First-principles data

Crystal; Symmetry; System; Theory; Result
HfIrAs; Pnma; (112) slab; r²SCAN+rVV10; surface energy 1.6 J m-2
ZnInPS; R3m; temperature: 300, grain: 20; r²SCAN+rVV10; "LTC in the direction of easiest heat flow at 300 K from the phonon Boltzmann equation at the r2SCAN level 16.90 W/(m·K); isotope-pure κph at T = 300 K, averaged over directions (BTE, r2SCAN) 15.66 W/(m·K); τ_4ph⁻¹/τ_tot⁻¹ for heat-carrying modes (r2SCAN-BTE, T = 300 K) 16.7 %; mean free path above which phonons carry half of the heat at 300 K (Boltzmann transport, r²SCAN) 186.5 nm; lattice thermal conductivity along the a axis at 300 K from the Boltzmann transport equation with r2SCAN 14.67 W/(m·K); b-axis κl at T = 300 K obtained by solving the BTE with the r²SCAN functional 14.67 W/(m·K)"
CuAlSi2P4; I-4; -; DFT (r2SCAN); high-frequency dielectric constant ε∞ (r2SCAN) 10.42
Ni₃Cu; Pm3̄m; (221) slab; DFT (r2SCAN); workfunction 4.7 eV
CaIr₂P₂; I4/mmm; -; DFT (r2SCAN); net magnetic moment μ 0.0 μ_B/atom
ZnIn₄Bi₂; I4/mmm; -; DFT (r2SCAN); incompressibility 32 GPa
thorium(IV) phosphide; I4̄3d; temperature: 600, bands: hse06, carriers: electrons, doping: 19; AMSET without the carriers' screening of phonons (r²SCAN's bands fitted to HSE06's, with spin-orbit coupling); "AMSET-predicted Seebeck coefficient α at 600 K for 10¹⁹ cm⁻³ electron doping -283 μV/K; n-type PF_max at 600 K calculated with AMSET 20.7 μW/(cm K²); maximum n-type power factor along the best axis at 600 K (AMSET) 20.7 μW/(cm K²); n-type power factor anisotropy at 600 K (AMSET, best-axis peak over worst-axis value at the same doping) 1.0; zT_max (n-type, 600 K, assumed κ_lat) 0.71"
KAsP₂O₇; C2/c; spin-restricted; DFT (r2SCAN); heat of formation -2.1 eV per atom